The reaction O-H* + InEt3 → O-InEt2* + C2H6 (first ligand exchange) on α-cristobalite SiO2(101) with 4.9 single silanols per nm² (1.63 nm² cell) was studied in r2SCAN+rVV10, where its TS bond length of the new H-C bond equals 1.52 angstrom, its TS bond length of the new In-O bond equals 2.64 angstrom, its saddle-point distance R(O···H) of the bond broken in the reaction equals 1.13 angstrom, its saddle-point distance R(In···C) of the bond broken in the reaction equals 2.41 angstrom and its lower limit of the transition-state imaginary vibrational frequency equals 576 cm⁻¹.

Within r2SCAN+rVV10, the reaction O-H* + MgCp2 → O-Mg(C5H5)* + CpH (first ligand exchange) on hydroxylated HfO2 (monoclinic) (001), 7.6 bridging OH/nm^2 (cell cross-section 1.06 nm² parallel to the surface) is found to have a transition-state interatomic distance of the H–C bond made in the reaction of 1.38 angstrom, a transition-state interatomic distance of the Mg–O bond made in the reaction of 2.03 angstrom, a R(O-H) in the transition-state geometry, bond broken of 1.27 angstrom, a TS bond length r(Mg–C), shortest of 5 bonds broken in the reaction of 2.62 angstrom, a TS bond length r(Mg–C), longest of 5 bonds broken in the reaction of 3.97 angstrom and a lower limit of the transition-state imaginary frequency of 1045 cm⁻¹.

Within r2SCAN+rVV10, the reaction O-H* + ZnEt2 → O-ZnEt* + C2H6 (first ligand exchange) on hydroxylated w-ZnO(10-10) (3.0 terminal OH, 3.0 bridging OH and 3.0 H2O per nm²) (cell cross-section 1.34 nm² parallel to the surface) is found to have a transition-state interatomic distance of the H–C bond made in the reaction of 1.41 angstrom, a transition-state interatomic distance of the Zn–O bond made in the reaction of 1.98 angstrom, a R(O-H) in the transition-state geometry, bond broken of 1.26 angstrom, a R(Zn-C) in the transition-state geometry, bond broken of 2.11 angstrom and a lower limit of the transition-state imaginary frequency of 1093 cm⁻¹.